compound	symmetry	system	functional	remark	frequency of the lowest Γ-point optical mode (negative values denote imaginary frequencies) [cm⁻¹]
InGaPAs	R3m, #160	-	PET-OMat-S (machine-learned potential)	-	53.94
beta-LiAl	-	-2% biaxial strain in the (111) plane	r²SCAN	-	272.0
Ba4Te3Se	Pm-3m, #221	-	MACE-MPA-0 (machine-learned potential)	-	40.12
Lu3ScAg4	Im-3m, #229	-	PET-MAD-S 1.6 (machine-learned potential)	-	36.53
half-Heusler TiPtGe	F-43m	-0.5% biaxial strain in the (111) plane	GGA-PBEsol	-	199.2
PtSe2	-	nanosheet, on the lattice of HfSe2	GGA-PBEsol	-	178.3
Ga2SeS	-	nanosheet	GGA-PBE	-	98.16
rhombohedral GeTe	-	-1.6% biaxial strain in the (11-20) plane	PET-OMat-S (machine-learned potential)	-	87.60
Ti2CS2	I4/mmm	-	rVV10	-	138.0
Sb2S3	R-3m	-0.75% biaxial strain in the (0001) plane	DFT-LDA	-	63.95
MoWS4	-	sheet, +1.5% biaxial strain in its plane	PET-MAD-S 1.6+D3(BJ) (machine-learned potential)	-	136.9
Sb2Te3	R-3m, #166	-	PBE+D3	-	54.33
FeAu3	Pm-3m, #221	-	r²SCAN	not the ground state	67.90
ZnSnO2	P4/nmm, #129	-	rev-vdW-DF2	-	-129.1
Ca3Zr2HfO9	P-3m1	-	MACE-MPA-0 (machine-learned potential)	-	-198.0
HfCo4Al8	I4/mmm, #139	-	MACE-MPA-0 (machine-learned potential)	-	75.10
Ba2BiNbO6	Amm2, #38	-	MACE-MPA-0 (machine-learned potential)	-	20.28
CGe2Si7	R3m, #160	-	PET-OMat-S (machine-learned potential)	-	65.71
wurtzite AlAs	P63mc	-	GFN1-xTB (tight binding)	-	38.40
Ge3Si	R3m, #160	+3.6% shear strain between [0001] and [11-20]	GGA-PBEsol	-	64.19
CaMnO3	R-3, #148	-	PET-OMat-S (machine-learned potential)	-	194.6
TaTiN2	P-6, #174	-	MACE-MPA-0 (machine-learned potential)	-	98.66
cassiterite (SnO2)	-	-0.75% biaxial strain in the (110) plane	DFT-LDA	-	-33.99
alpha-Ti	-	-	SevenNet-l3i5 (machine-learned potential)	-	89.27